Calculations on the neutral Ga vacancy in intermetallic YPt9Ga2 [P4/mmm] (24 atoms/cell) with HSE06 yield an electronic density of states near the Fermi level (within about 0.4 eV) of 0.548 states/eV per atom.
Calculations on neutral antisite Al on the Fe sublattice (next to 6 Fe) in intermetallic Nb3Fe7CoAl [P3m1] (36 atoms/cell) with HSE06 (remark: not the ground state) yield an electronic density of states near the Fermi level (within about 0.4 eV) of 0.439 states/eV per atom, a spin polarization near the Fermi level of 20.72 %, a M_tot per cell of 51.73 Bohr magnetons and a maximum atom-resolved spin moment of 3.012 Bohr magnetons.
Calculations on substitutional Hf on the Pd site in A15 V3Pd [Pm-3n] (1/8 substitution) with BEEF-vdW yield an electronic density of states near the Fermi level (within about 0.4 eV) of 1.309 states/eV per atom.
With vdW-DF2, we obtain for intermetallic Ta4V9 [R-3m] an electronic density of states near the Fermi level (within about 0.4 eV) of 1.267 states/eV per atom.
With HSE06, we obtain for the neutral Cr vacancy in 4H hexagonal perovskite BaCrO3 (40 atoms/cell) (remark: not the ground state) an electronic density of states near the Fermi level (within about 0.4 eV) of 0.105 states/eV per atom, a spin polarization near the Fermi level of 98.15 %, a M_tot per cell of 10 Bohr magnetons and a maximum atom-resolved spin moment of 1.770 Bohr magnetons.
Calculations on substitutional As on the Si site (next to 5 Hf, 3 Pd and 1 Si) in Hf2PdSi2 (hafnium palladium silicide) [C2/m] (1/12 substitution) with HSE06 yield an electronic density of states near the Fermi level (within about 0.4 eV) of 0.329 states/eV per atom.
With PBEsol, we obtain for substitutional Sr on the La site in intermetallic CaLaPdCu [F-43m] (1/8 substitution) an electronic density of states near the Fermi level (within about 0.4 eV) of 0.621 states/eV per atom.
With r²SCAN+SOC, we obtain for Zn substituting for Pt in Hf4PtPd [P4/mmm] (1 in 4) an electronic density of states near the Fermi level (within about 0.4 eV) of 0.607 states/eV per atom.
With rVV10, we obtain for the neutral Te vacancy in Cu2Te (copper telluride) [C2/m] (24 atoms/cell) an electronic density of states near the Fermi level (within about 0.4 eV) of 0.327 states/eV per atom.
Calculations on Cu4PbGeS4Se2 [Cm] with r²SCAN+rVV10 yield an electronic density of states near the Fermi level (within about 0.4 eV) of 0.302 states/eV per atom.
With r²SCAN+SOC, we obtain for Sr3Pd4Sn7 [P-1] an electronic density of states near the Fermi level (within about 0.4 eV) of 0.422 states/eV per atom.
Calculations on Ba2YbReO6 (barium ytterbium rhenium oxide) [Fm-3m] with r²SCAN+SOC (remark: doubtful: the run may have ended in a false, metastable or unconverged electronic or spin state) yield an electronic density of states near the Fermi level (within about 0.4 eV) of 1.063 states/eV per atom.